Crystal & System & Theory & Remark & Result \\
\hline
gaseous MnCp(CO)2(N2) & name: dicarbonyl(cyclopentadienyl)(dinitrogen)manganese & G0W0@ωB97X-D3(BJ)//ωB97X-D3(BJ) & not checked against measurements & ionization energy of occupied level 19, counted from the highest, degenerate levels grouped 19.7 eV; ionization energy of occupied level 20, counted from the highest, degenerate levels grouped 23.0 eV; ionization energy of occupied level 21, counted from the highest, degenerate levels grouped 27.4 eV; ionization energy of occupied level 22, counted from the highest, degenerate levels grouped 34.0 eV; ionization energy of occupied level 23, counted from the highest, degenerate levels grouped 34.3 eV \\
gaseous Ru(Me-amd)2(CO)2 & name: dicarbonylbis(N,N'-dimethylacetamidinato)ruthenium & G0W0@ωB97X-D3(BJ)//ωB97X-D3(BJ) & not checked against measurements & ionization energy of occupied level 19, counted from the highest, degenerate levels grouped 16.1 eV; ionization energy of occupied level 20, counted from the highest, degenerate levels grouped 17.1 eV; ionization energy of occupied level 21, counted from the highest, degenerate levels grouped 18.2 eV; ionization energy of occupied level 22, counted from the highest, degenerate levels grouped 21.0 eV; ionization energy of occupied level 23, counted from the highest, degenerate levels grouped 22.8 eV; ionization energy of occupied level 24, counted from the highest, degenerate levels grouped 23.6 eV \\